Simulation summary

crystal & space group & system & theory & volumetric strain [%] \\
\hline
trigonal HgSiSe & P3m1 & P = 1 GPa & DFT (PBEsol) & -2.096 \\
Ruddlesden-Popper distrontium stannate & I4/mmm & P = 1.5 GPa & hybrid DFT (HSE06) & -1.164 \\
trigonal Ge5SnS5Se & P3m1 & P = 4.5 GPa & DFT (PBEsol) & -6.660 \\
tetragonal PtW8 & I4/mmm & P = 16 GPa & DFT (r2SCAN) & -4.569 \\
trigonal PbSi5Ge6 & P3m1 & P = 1.5 GPa & DFT (r2SCAN) & -1.942 \\
trigonal discandium carbide & P-3m1 & P = 8 GPa & DFT (r2SCAN) & -8.228 \\
tetragonal Ru5Nb3Ti2 & P4/mmm & P = 10 GPa & DFT (r2SCAN) & -3.751 \\
Hf4Ru3Zn & P4/mmm & at 4 GPa & DFT (r2SCAN) & -2.106 \\
rhombohedral Ga4In3P3Sb4 & R3m & P = 2 GPa & DFT (r2SCAN) & -3.299 \\
In5Ga2As2Sb5 & R3m & at 3 GPa & DFT (r2SCAN) & -5.255 \\
rhombohedral Sn2Si5C4Ge3 & R3m & P = 0.5 GPa & r²SCAN+rVV10 & -0.918 \\
rhombohedral PbB2ZrO6 & R-3 & P = 12 GPa & hybrid DFT (HSE06) & -9.176 \\